Computed values

Sn6H16O4P2 (P-1), +0.75% equibiaxial strain in (100) / rVV10 (remark: doubtful: it relaxed to a cell whose proportions differ from the given one's by over 8%) / theoretical Eg: 1.9 eV
CoFe2LuC (P4/mmm) / PBEsol+DMFT / largest screened d-shell local moment in the paramagnetic phase: 0.990 Bohr magnetons / maximum instantaneous local moment of a d shell: 1.967 Bohr magnetons / quasiparticle mass renormalisation: 2.375
ZnPdNiLa2 (Imm2) / r2SCAN / volume: 22 Å3/atom
Heusler Fe2TiSi / PBEsol / volume: 11 Å3/atom
Ni12PtFeCo4 (P-1), uniaxially strained by +2% along [100], zero transverse strain / HSE06 / theoretical Eg: 0.0 eV
Ag6PO5Br (F-43m) / LDA / volume: 15 Å3/atom
BiAl2Rb2AsH2 (Pm) / PBEsol (remark: doubtful) / hole effective mass mh* harmonically averaged over directions: 0.269 mₑ
Sn2As2Te5 (P-3m1), ordered, space group P-3m1, 14% unlike pairs / rev-vdW-DF2 / formation energy: -0.1 eV atom⁻¹
ordered K1.5Na0.5AuAs (Pm), at p = 8 GPa / HSE06 / largest As–ligand distance in the first coordination shell: 2.480 angstrom / ΔV/V0: -18.67 %
Sn2AgNi (P21/m), uniaxially strained by -1.5% along [010] / HSE06 / theoretical Eg: 0.0 eV
Sb3InTe6 (R-3m), ordered, space group R-3m, 17% unlike pairs / rev-vdW-DF2 / DOS within ~0.4 eV of EF: 0.227 states/eV per atom / ΔE vs. R3m order: 1.642 meV/atom
In6AsN5 (P31m) / r2SCAN / ρ: 6.690 g/cc / mean nearest-neighbor separation: 2.199 angstrom / cell parameter a: 6.349 angstrom / cell parameter along the c axis: 5.930 angstrom / average first-shell bond length around the In site: 2.184 angstrom